First-principles data

Calculations on the step CuI* + B* ⟶ BI* + Cu* on the Cu(111) slab with RPBE//rev-vdW-DF2 (remark: this method puts whole depositions too far uphill) yield a reaction energy at infinite separation of the adsorbed species of -0.59 eV.
With rev-vdW-DF2, we obtain for splitting of Al(CH3)3F* into co-products Al(CH3)2F* and CH3* on the (321) face of molybdenum (remark: this method puts whole depositions too far uphill; a bond is so stretched that an adsorbate may be little more than its pieces) a reaction energy at infinite separation of the adsorbed species of -1.26 eV.
Calculations on CHC(a) → C2(a) + H(a) on CoSi2(110)-Co/Si with rev-vdW-DF2 (remark: not checked against measurements) yield a reaction energy at infinite separation of the adsorbed species of 0.43 eV.
Calculations on HCl* + * → Cl* + H* on Al-terminated RuAl(100), with * a surface site with rev-vdW-DF2 (remark: not checked against measurements) yield a reaction energy at infinite separation of the adsorbed species of -1.83 eV.
With r2SCAN+rVV10, we obtain for the reaction MoCl5 → MoCl4* + Cl* at a full inhibitor layer of acetic acid (bound by AcOH → C2H3O2* + ½ H2; 7.2 per nm²) on bare Pt(111) (1.67 nm² cell) (remark: not checked against measurements; a surface atom is drawn up, over an unknown barrier; includes a rearrangement of the surface; the inhibitors move aside, over an unknown barrier) an energy change of reaction from isolated reactants to adsorbed products of -0.24 eV.
With RPBE//rev-vdW-DF2, we obtain for the surface reaction TiF* → Ti* + F* on the N/Ti-terminated TiN(100) surface (remark: this method puts whole depositions too far uphill) a reaction energy at infinite separation of the adsorbed species of 1.22 eV.
With HSE06-D3(BJ)//r2SCAN+rVV10, we obtain for the reaction O-H* + Ru(tmm)(CO)3 → O-Ru(CO)3(tmm·H)* (Ru(tmm)(CO)3 = tricarbonyl(trimethylenemethane)ruthenium) at a full inhibitor layer of (dimethylamino)dimethyl(3,3,3-trifluoropropyl)silane (bound by SiMe2(C2H4CF3)(NMe2) + H* → SiC5H10F3* + C2H7N; 0.7 per nm²) on methylated amorphous SiO2 (a model of SiOCH), with 2.8 Si-CH3 and 1.4 OH per nm² (1.45 nm² cell) (remark: not checked against measurements; includes a rearrangement of the surface; one patch of a glass that a learned potential made; the slab may have a lower form) an energy change of reaction from isolated reactants to adsorbed products of 0.57 eV.
Calculations on CH3N(C)CH2CH2NC(a) → CH3N(C)CH2CHNC(a) + H(a) on CoAl(110)-Al/Co with rev-vdW-DF2 (remark: not checked against measurements) yield a reaction energy at infinite separation of the adsorbed species of 0.01 eV.
With RPBE//rev-vdW-DF2, we obtain for SiClF2(ads) → SiF2(ads) + Cl(ads) on hexagonal MoSi2(10-11) (Si termination) (remark: not checked against measurements) a reaction energy at infinite separation of the adsorbed species of -0.43 eV.
Calculations on *CNH → *CN + *H over Ru(0001) with RPBE//rev-vdW-DF2 (remark: not checked against measurements) yield a reaction energy at infinite separation of the adsorbed species of -0.16 eV.
With r2SCAN+rVV10//rev-vdW-DF2, we obtain for *Si2H6 + *Br → *SiH3SiH2 + *HBr on W(110) (remark: not checked against measurements; an adsorbate has partly split) a reaction energy at infinite separation of the adsorbed species of 2.43 eV.
With RPBE//rev-vdW-DF2, we obtain for CH3CH(CH3)NC(CH2)NCH(CH3)CH3(a) → CH3CH(CH3)NC(CH2)NC(CH3)CH3(a) + H(a) on NiSi(111)-Ni/Si (remark: not checked against measurements) a reaction energy at infinite separation of the adsorbed species of 0.21 eV.
With RPBE//r2SCAN+rVV10, we obtain for the reaction BH3(g) + H* → BH2* + H2(g) (exchange with a surface group; the two bonds swap partners) at a surface Ge atom next to Ge on hydrogen-covered silicon (001) 2×1 surface (slab model with a 2.36 nm² lateral cell) (remark: not checked against measurements) an energy of reaction between isolated reactants and isolated products of -0.16 eV.
Calculations on Al(CH3)F2(a) → Al(CH3)F(a) + F(a) on IrAl(110)-Al/Ir with optB88-vdW//rev-vdW-DF2 (remark: this method puts whole depositions too far uphill) yield a reaction energy at infinite separation of the adsorbed species of 0.70 eV.
Calculations on the reaction Si-F + HBr → Si-Br + HF of one molecule with one Si-F bond in amorphous Si36F8O68 representing fluorosilicate glass (SiOF) with 7 at.% F (for a single site chosen for its low-energy transition state, bond length 1.59 Å, the Si under attack bound to 1 F and 3 O and the departing F to 1 Si) with r2SCAN on r2SCAN+rVV10 geometries (remark: the same calculation in r2SCAN+rVV10 missed its lab check on reaction energies; the glass is a bond-switching model) yield an overall reaction energy from the separated molecule and glass to the reacted glass and gaseous by-product (negative if exothermic) of 0.77 eV.
Calculations on the reaction MoO2(NH3)* → MoO(NH2)(OH)* on Mo/N-terminated β-Mo2N(001) with optB88-vdW//rev-vdW-DF2 (remark: this method puts whole depositions too far uphill) yield a reaction energy at infinite separation of the adsorbed species of 0.26 eV.